Calculated properties

According to LC-ωPBE-D3(BJ)/SMD//B3LYP-D4, aqueous Si-O scission with H2F3⁻ as the etching species (SiF3-OSi(OH)3 cluster for SiO2) (explicit solvation by 3 further H2O, 1 mol dm⁻³ etchant, by an associative mechanism) (remark: this method missed its lab check; the change with temperature is unreliable) has a common logarithm of the transition-state theory (TST) rate per bond per second in 1 molar etchant at 80 °C of 8.4.
According to LC-ωPBE-D3(BJ)/SMD//B3LYP-D4, the hydrolytic scission of the Si–Si bond of the silicon model cluster Si(SiH3)(OH)2-SiH3 in water with F⁻ assistance (explicit solvation by 3 further H2O, 1 mol dm⁻³ etchant, by an associative mechanism) (remark: this method missed its lab check; the change with temperature is unreliable) has a common logarithm of the transition-state theory (TST) rate per bond per second in 1 molar etchant at 80 °C of -1.0.
At the PBE0-D3(BJ)/SMD//B3LYP-D4 level, the aqueous cleavage of the Si-N bond of Si(NH2)(OH)2-NHSiH3 (a cluster model of silicon nitride) by acid hydrolysis with H3O⁺ (3 further explicit waters, etchant at 1 mol/L, associative path) (remark: this method missed its lab check; the change with temperature is unreliable; ωB97M-V's Si-N barriers are far below those from measured etch rates) shows a common logarithm of the transition-state theory (TST) rate per bond per second in 1 molar etchant at 80 °C of 9.1 and a common logarithm of the transition-state theory (TST) rate per bond per second in 1 molar etchant at 160 °C of 8.8.
At the r2SCAN-D4/SMD//B3LYP-D4 level, the aqueous-phase oxidation of SiH(GeH3)(OH)-GeH3 (a model cluster for SiGe) with H2O2 at the Si-Ge bond (3 more waters included explicitly, 1 mol dm⁻³ etchant, oxidation proceeds stepwise) (remark: this method missed its lab check; the change with temperature is unreliable; ωB97M-V's barriers for Ge and SiGe are far above those from measured etch rates) shows a common logarithm of the transition-state theory (TST) rate per bond per second in 1 molar etchant at 80 °C of 2.2.